triclinic Ac2CrTeO8 in P-1; r²SCAN shifted to the HSE06 gap; static refractive index n(0): 2.00; electronic part of the relative permittivity (ε_el): 4.01; index of refraction n for 589 nm light: 2.08; birefringence Δn at long wavelengths: 0.227; birefringence Δn at 589 nm: 0.283; photon energy at which the direct absorption coefficient reaches 1 μm⁻¹: 2.44 eV
monoclinic U2SnS6 in C2/m; r²SCAN+rVV10 shifted to the HSE06 gap; static refractive index n(0): 2.82; electronic part of the relative permittivity (ε_el): 7.97; index of refraction n for 589 nm light: 2.89; birefringence Δn at long wavelengths: 0.217; birefringence Δn at 589 nm: 0.123; photon energy at which the direct absorption coefficient reaches 1 μm⁻¹: 1.67 eV
Ba2Mn(PO4)2 in P21/c; r²SCAN+U shifted to the HSE06 gap; static refractive index n(0): 1.68; electronic part of the relative permittivity (ε_el): 2.83; index of refraction n for 589 nm light: 1.70; birefringence Δn at long wavelengths: 0.010; birefringence Δn at 589 nm: 0.011; constringence: 63
triclinic C12H15ClO3 in P-1; r²SCAN+rVV10 shifted to the HSE06 gap; static refractive index n(0): 1.75; electronic part of the relative permittivity (ε_el): 3.06; index of refraction n for 589 nm light: 1.80; birefringence Δn at long wavelengths: 0.320; birefringence Δn at 589 nm: 0.389; constringence: 19
trigonal Nb3SeI3Br3Cl in P3m1; r²SCAN+rVV10 shifted to the HSE06 gap; static refractive index n(0): 2.80; electronic part of the relative permittivity (ε_el): 7.87; index of refraction n for 589 nm light: 3.18; birefringence Δn at long wavelengths: 0.461; birefringence Δn at 589 nm: 0.133; photon energy at which the direct absorption coefficient reaches 1 μm⁻¹: 1.49 eV
trigonal TlHgIrF6 in P-31c; r²SCAN shifted to the HSE06 gap; static refractive index n(0): 1.89; electronic part of the relative permittivity (ε_el): 3.56; index of refraction n for 589 nm light: 2.16; birefringence Δn at long wavelengths: 0.279; birefringence Δn at 589 nm: 0.595; photon energy at which the direct absorption coefficient reaches 1 μm⁻¹: 2.54 eV
orthorhombic KCuNpS3 in Cmcm; r²SCAN shifted to the HSE06 gap; static refractive index n(0): 2.45; electronic part of the relative permittivity (ε_el): 5.98; index of refraction n for 589 nm light: 3.01; birefringence Δn at long wavelengths: 0.402; birefringence Δn at 589 nm: 1.020; photon energy at which the direct absorption coefficient reaches 1 μm⁻¹: 2.10 eV
tetragonal Al2WO6 in P42/mnm; r²SCAN shifted to the HSE06 gap; static refractive index n(0): 2.13; electronic part of the relative permittivity (ε_el): 4.52; index of refraction n for 589 nm light: 2.19; birefringence Δn at long wavelengths: 0.122; birefringence Δn at 589 nm: 0.130; constringence: 22
monoclinic Zn(C2NF3)2(AsF6)2 in P21/c; r²SCAN+rVV10 shifted to the HSE06 gap; static refractive index n(0): 1.44; electronic part of the relative permittivity (ε_el): 2.07; index of refraction n for 589 nm light: 1.45; birefringence Δn at long wavelengths: 0.090; birefringence Δn at 589 nm: 0.095; constringence: 83
tetragonal BaSnP2 in I-42d; r²SCAN+rVV10 shifted to the HSE06 gap; static refractive index n(0): 3.03; electronic part of the relative permittivity (ε_el): 9.21; index of refraction n for 589 nm light: 3.60; birefringence Δn at long wavelengths: 0.388; birefringence Δn at 589 nm: 0.507; photon energy at which the direct absorption coefficient reaches 1 μm⁻¹: 1.90 eV
monoclinic Ba2CaB2S6 in C2/m; r²SCAN shifted to the HSE06 gap; static refractive index n(0): 2.14; electronic part of the relative permittivity (ε_el): 4.60; index of refraction n for 589 nm light: 2.23; birefringence Δn at long wavelengths: 0.268; birefringence Δn at 589 nm: 0.320; constringence: 18
monoclinic Mn(NH3)2Br2 in C2/m; r²SCAN+U+rVV10 shifted to the HSE06 gap; static refractive index n(0): 1.75; electronic part of the relative permittivity (ε_el): 3.07; index of refraction n for 589 nm light: 1.78; birefringence Δn at long wavelengths: 0.094; birefringence Δn at 589 nm: 0.102; constringence: 36
cubic LaCu4In in F-43m; r²SCAN shifted to the HSE06 gap; static refractive index n(0): 6.53; electronic part of the relative permittivity (ε_el): 42.7; index of refraction n for 589 nm light: 3.64; photon energy at which the direct absorption coefficient reaches 1 μm⁻¹: 0.65 eV; theoretical optical absorption onset relative to E_g: 0.32 eV; photon energy at which the direct absorption coefficient reaches 10 μm⁻¹: 0.88 eV
ScNbIr2Sb2 in Pmn21; r²SCAN shifted to the HSE06 gap; static refractive index n(0): 3.82; electronic part of the relative permittivity (ε_el): 14.6; index of refraction n for 589 nm light: 4.74; birefringence Δn at long wavelengths: 0.016; birefringence Δn at 589 nm: 0.012; photon energy at which the direct absorption coefficient reaches 1 μm⁻¹: 2.05 eV
monoclinic LiCoCl3 in P21/m; r²SCAN+U+rVV10 shifted to the HSE06 gap; static refractive index n(0): 1.71; electronic part of the relative permittivity (ε_el): 2.94; index of refraction n for 589 nm light: 1.74; birefringence Δn at long wavelengths: 0.021; birefringence Δn at 589 nm: 0.024; constringence: 37
rhombohedral C12H18 in R-3; r²SCAN+rVV10 shifted to the HSE06 gap; static refractive index n(0): 1.74; electronic part of the relative permittivity (ε_el): 3.01; index of refraction n for 589 nm light: 1.77; birefringence Δn at long wavelengths: 0.248; birefringence Δn at 589 nm: 0.283; constringence: 27
triclinic C14H13Ag2NO5P2 in P-1; r²SCAN+rVV10 shifted to the HSE06 gap; static refractive index n(0): 1.74; electronic part of the relative permittivity (ε_el): 3.02; index of refraction n for 589 nm light: 1.77; birefringence Δn at long wavelengths: 0.108; birefringence Δn at 589 nm: 0.117; constringence: 31
tetragonal FrGaH4 in P42/nmc; r²SCAN shifted to the HSE06 gap; static refractive index n(0): 1.62; electronic part of the relative permittivity (ε_el): 2.61; index of refraction n for 589 nm light: 1.64; birefringence Δn at long wavelengths: 0.000; birefringence Δn at 589 nm: 0.001; constringence: 34
tetragonal CsAgMnSe2 in I-4m2; r²SCAN+rVV10 shifted to the HSE06 gap; static refractive index n(0): 2.38; electronic part of the relative permittivity (ε_el): 5.67; index of refraction n for 589 nm light: 2.58; birefringence Δn at long wavelengths: 0.100; birefringence Δn at 589 nm: 0.148; photon energy at which the direct absorption coefficient reaches 1 μm⁻¹: 2.54 eV
monoclinic NaYMgWO6 in P21; r²SCAN shifted to the HSE06 gap; static refractive index n(0): 2.01; electronic part of the relative permittivity (ε_el): 4.05; index of refraction n for 589 nm light: 2.06; birefringence Δn at long wavelengths: 0.051; birefringence Δn at 589 nm: 0.059; constringence: 30
cubic CrCoRuAl in F-43m; r²SCAN shifted to the HSE06 gap; static refractive index n(0): 6.80; electronic part of the relative permittivity (ε_el): 46.3; index of refraction n for 589 nm light: 4.59; photon energy at which the direct absorption coefficient reaches 1 μm⁻¹: 0.50 eV; theoretical optical absorption onset relative to E_g: 0.04 eV; photon energy at which the direct absorption coefficient reaches 10 μm⁻¹: 0.75 eV
MgFe3Cr2V(PO4)6 in P1; r²SCAN+U shifted to the HSE06 gap; static refractive index n(0): 1.84; electronic part of the relative permittivity (ε_el): 3.37; index of refraction n for 589 nm light: 1.70; birefringence Δn at long wavelengths: 0.153; birefringence Δn at 589 nm: 0.256; photon energy at which the direct absorption coefficient reaches 1 μm⁻¹: 1.76 eV
tetragonal BaReO4 in I41/a; r²SCAN shifted to the HSE06 gap; static refractive index n(0): 1.98; electronic part of the relative permittivity (ε_el): 3.94; index of refraction n for 589 nm light: 2.11; birefringence Δn at long wavelengths: 0.103; birefringence Δn at 589 nm: 0.388; photon energy at which the direct absorption coefficient reaches 1 μm⁻¹: 2.04 eV
tetragonal Sr2CoO2Cl2 in I4/mmm; r²SCAN+U shifted to the HSE06 gap; static refractive index n(0): 1.86; electronic part of the relative permittivity (ε_el): 3.46; index of refraction n for 589 nm light: 1.89; birefringence Δn at long wavelengths: 0.029; birefringence Δn at 589 nm: 0.038; constringence: 38